Calculated properties

At the r2SCAN level, Zr2CuGeSi3 (Cmcm) shows a modulus of rigidity of 93 GPa and an elastic modulus of 227 GPa.